When FrCuS (space group Cmcm) is calculated with rMS-RPBEl, the heat of formation is -0.70 eV per atom. When ordered Cd0.5Zn0.5S0.75Te0.25 (space group R3m) is calculated with r²SCAN+D4, the heat of formation is -0.76 eV per atom. We ran N12 on RaAl2H6 (space group R3m) (remark: doubtful: it includes the strain energy of another functional's geometry) and found that its heat of formation is 0.13 eV per atom. When RbMgSbCl6 (space group P312) is calculated with PET-OMAD-S (machine-learned potential), the heat of formation is -1.50 eV per atom. When BaSr2MgO (space group P4/mmm) is calculated with vdW-DF, the heat of formation is -1.27 eV per atom. When Ge2BiSbSe5 (space group R3m) is calculated with rVV10, the heat of formation is -0.27 eV per atom. We ran LDA on NbAl5 (space group R-3c) and found that its heat of formation is -0.25 eV per atom. We ran MS1 on TaRhNi2 (space group I-4m2) and found that its heat of formation is -0.40 eV per atom. When ScPOTeSe2 (space group P1) is calculated with HSE06, the heat of formation is -1.11 eV per atom. When Sn2GeSTe2 (space group P3m1) is calculated with PET-MAD-S 1.6 (machine-learned potential), the heat of formation is -0.22 eV per atom. When ordered TiPdGe0.5Si0.5 (space group R3m) is calculated with r²SCAN, the heat of formation is -0.69 eV per atom. We ran PET-OMAD-S (machine-learned potential) on KCu3SSe (space group P3m1) and found that its heat of formation is -0.42 eV per atom. We ran r²SCAN on CdCu2SnTe3Se (space group Cm) and found that its heat of formation is -0.31 eV per atom. We ran LDA on CsIn4I5 (space group I4/m) and found that its heat of formation is -0.90 eV per atom. When Hf2MoCu (space group P4/mmm) is calculated with HSE06, the heat of formation is -0.08 eV per atom. When ZrNb2C (space group Cmmm) is calculated with SG4, the heat of formation is -0.42 eV per atom.